gas-phase ion-pair formation e⁻ + Te(iPr)F → Te(iPr)⁺ + F⁻ + e⁻ by r2SCAN-D4//ωB97X-D3(BJ) (remark: not checked against measurements) -> E<sub>th</sub> (thermochemical, 0 K) 8.31 eV
gas-phase dissociative ionization e⁻ + AlMe3(SMe2) → AlMe3 + Me2S⁺ + 2 e⁻ by r2SCAN-D4//ωB97X-D3(BJ) (remark: not checked against measurements) -> E<sub>th</sub> (thermochemical, 0 K) 9.14 eV
electron-impact ion-pair formation of Cr⁺ and H⁻ from gas-phase CrH by B2GP-PLYP-D3(BJ)//ωB97X-D3(BJ) (remark: not checked against measurements) -> E<sub>th</sub> (thermochemical, 0 K) 8.38 eV
dissociative electron ionisation of an isolated LaCl<sub>2</sub>I molecule giving neutral LaCl<sub>2</sub>, I⁺ and 2 outgoing electrons by PBE0-D3(BJ)//ωB97X-D3(BJ) (remark: not checked against measurements; includes a large, rough spin-orbit shift) -> E<sub>th</sub> (thermochemical, 0 K) 14.20 eV
the gas-phase dissociative electron attachment e⁻ + IrI(CO) → Ir(CO)⁻ + I by ωB97M-V//ωB97X-D3(BJ) (remark: not checked against measurements; unsure, as CCSD(T) disagrees; a ground state's spin is unsure) -> E<sub>th</sub> (thermochemical, 0 K) 1.44 eV
the gas-phase ion-pair formation e⁻ + SiCl(OH)3 → Si(OH)3⁺ + Cl⁻ + e⁻ by ωB97M-V//ωB97X-D3(BJ) (remark: not checked against measurements) -> E<sub>th</sub> (thermochemical, 0 K) 8.17 eV
gas-phase ion-pair formation e⁻ + Hf(NMe2)2(OMe) → Hf(NMe2)2⁺ + OCH3⁻ + e⁻ by ωB97M-V//ωB97X-D3(BJ) (remark: not checked against measurements) -> E<sub>th</sub> (thermochemical, 0 K) 9.24 eV
the gas-phase dissociative ionization e⁻ + iPr-fmd → (CH3)2CHNCH + NiPr⁺ (rearranged) + 2 e⁻, parent molecule: the neutral radical of the N,N'-diisopropylformamidinato ligand by CCSD(T)//ωB97X-D3(BJ) (remark: not checked against measurements) -> E<sub>th</sub> (thermochemical, 0 K) 10.13 eV
the gas-phase dissociative electron attachment e⁻ + GeH → Ge⁻ + H by PBE0-D3(BJ)//ωB97X-D3(BJ) (remark: not checked against measurements) -> E<sub>th</sub> (thermochemical, 0 K) 1.42 eV
electron-impact dissociative attachment of SnF(OH)<sub>3</sub> gas forming Sn(OH)<sub>3</sub> and F⁻ by PBE0-D3(BJ)//ωB97X-D3(BJ) (remark: not checked against measurements) -> E<sub>th</sub> (thermochemical, 0 K) 1.42 eV
dipolar dissociation (DD) channel e⁻ + Co(SiCl<sub>3</sub>)(CO)<sub>3</sub> → [SiCl<sub>3</sub>]⁻ + [Co(CO)<sub>3</sub>]⁺ + e⁻ (gas phase) by ωB97M-V//ωB97X-D3(BJ) (remark: not checked against measurements; far from the other functionals) -> E<sub>th</sub> (thermochemical, 0 K) 6.05 eV
O atom elimination from AlOCl2 upon gas-phase electron capture to leave the AlCl2⁻ anion by ωB97M-V//ωB97X-D3(BJ) (remark: not checked against measurements) -> E<sub>th</sub> (thermochemical, 0 K) 2.22 eV